Calculated properties

Calculations on Mg4B6O13 (I-43m, #217) with DFT (r2SCAN) yield a peak center of the strongest Raman line of 466 cm-1, a % of total integrated Raman intensity in the dominant peak of 29, a differential Raman cross section per unit volume of the strongest line of 3.6 ×10⁻⁹ per cm per sr, a Raman efficiency (total) of 12 ×10⁻⁹ per cm per sr and a Tr(ε∞)/3 of 2.71.
With DFT (r2SCAN), we obtain for CsC4O2N2H3S (C2/m, #12) a peak center of the strongest Raman line of 92 cm-1, a % of total integrated Raman intensity in the dominant peak of 15, a differential Raman cross section per unit volume of the strongest line of 150 ×10⁻⁹ per cm per sr, a Raman efficiency (total) of 1000 ×10⁻⁹ per cm per sr and a Tr(ε∞)/3 of 2.95.
With DFT (r2SCAN), we obtain for Ag2CuPO4 (P1, #1) a peak center of the strongest Raman line of 176 cm-1, a % of total integrated Raman intensity in the dominant peak of 18, a differential Raman cross section per unit volume of the strongest line of 690 ×10⁻⁹ per cm per sr, a Raman efficiency (total) of 3800 ×10⁻⁹ per cm per sr and a Tr(ε∞)/3 of 4.82.
Calculations on GeSiS3 (P21/c, #14) with r2SCAN+rVV10 and r2SCAN yield a peak center of the strongest Raman line of 65 cm-1, a % of total integrated Raman intensity in the dominant peak of 16, a differential Raman cross section per unit volume of the strongest line of 1600 ×10⁻⁹ per cm per sr, a Raman efficiency (total) of 9600 ×10⁻⁹ per cm per sr and a Tr(ε∞)/3 of 5.85.
With DFT (r2SCAN), we obtain for B6As (R-3m) a peak center of the strongest Raman line of 307 cm-1, a % of total integrated Raman intensity in the dominant peak of 33, a differential Raman cross section per unit volume of the strongest line of 540 ×10⁻⁹ per cm per sr, a Raman efficiency (total) of 1700 ×10⁻⁹ per cm per sr and a Tr(ε∞)/3 of 7.40.
With DFT (r2SCAN), we obtain for Ca2AgBiS4 (Fmm2) a peak center of the strongest Raman line of 185 cm-1, a % of total integrated Raman intensity in the dominant peak of 20, a differential Raman cross section per unit volume of the strongest line of 52000 ×10⁻⁹ per cm per sr, a Raman efficiency (total) of 260000 ×10⁻⁹ per cm per sr and a Tr(ε∞)/3 of 9.13.
Calculations on Bi2Te3 (P-3m1, #164) with r2SCAN+rVV10 and r2SCAN yield a peak center of the strongest Raman line of 106 cm-1, a % of total integrated Raman intensity in the dominant peak of 39, a differential Raman cross section per unit volume of the strongest line of 91000 ×10⁻⁹ per cm per sr, a Raman efficiency (total) of 240000 ×10⁻⁹ per cm per sr and a Tr(ε∞)/3 of 19.85. Experiment gives Bi2Te3 (phase not stated) an electronic permittivity of 85 (in the basal plane, 15 K, infrared reflectance).
Calculations on beta-Mg2V2O7 with DFT (r2SCAN) yield a peak center of the strongest Raman line of 901 cm-1, a % of total integrated Raman intensity in the dominant peak of 19, a differential Raman cross section per unit volume of the strongest line of 330 ×10⁻⁹ per cm per sr, a Raman efficiency (total) of 1700 ×10⁻⁹ per cm per sr and a Tr(ε∞)/3 of 3.76.
Calculations on CaGeSeO6 (P312, #149) with DFT (r2SCAN) yield a peak center of the strongest Raman line of 730 cm-1, a % of total integrated Raman intensity in the dominant peak of 63, a differential Raman cross section per unit volume of the strongest line of 270 ×10⁻⁹ per cm per sr, a Raman efficiency (total) of 420 ×10⁻⁹ per cm per sr and a Tr(ε∞)/3 of 3.40.
With DFT (r2SCAN), we obtain for LaGeSbO6 (P312, #149) a peak center of the strongest Raman line of 704 cm-1, a % of total integrated Raman intensity in the dominant peak of 61, a differential Raman cross section per unit volume of the strongest line of 170 ×10⁻⁹ per cm per sr, a Raman efficiency (total) of 280 ×10⁻⁹ per cm per sr and a Tr(ε∞)/3 of 3.69.
With DFT (r2SCAN), we obtain for Ba3Ge6O9N4 (P3, #143) a peak center of the strongest Raman line of 827 cm-1, a % of total integrated Raman intensity in the dominant peak of 14, a differential Raman cross section per unit volume of the strongest line of 68 ×10⁻⁹ per cm per sr, a Raman efficiency (total) of 490 ×10⁻⁹ per cm per sr and a Tr(ε∞)/3 of 3.46.
With DFT (r2SCAN), we obtain for TaVO5 (Pnma, #62) a peak center of the strongest Raman line of 781 cm-1, a % of total integrated Raman intensity in the dominant peak of 16, a differential Raman cross section per unit volume of the strongest line of 430 ×10⁻⁹ per cm per sr, a Raman efficiency (total) of 2600 ×10⁻⁹ per cm per sr and a Tr(ε∞)/3 of 4.38.